Computed values

Within r2SCAN, Ba2OsO6 in Fm-3m is found to have a ⟨γ⟩_Wulff of 0.30 J/m^2, a flatness of the minimum-surface-energy crystal shape of 1, an elongation of the equilibrium crystal habit of 1 and a formation energy of a 5-nanometer particle of -2.040 eV atom⁻¹. Within r2SCANh, ordered Na0.5Li0.5ScHf2S6 in C2/m is found to have a magnetization M of 0.00 Bohr magnetons per atom. Rb3Ga13As10 in Pm-3 was studied in r2SCAN, where its shear modulus of elasticity equals 34 GPa and its Young's modulus (Y) equals 84 GPa. A (1 1 -3)-oriented surface of KLa3SnTe3 in P2_1/m was studied in r2SCAN+rVV10, where its E_surf equals 0.52 J/m^2.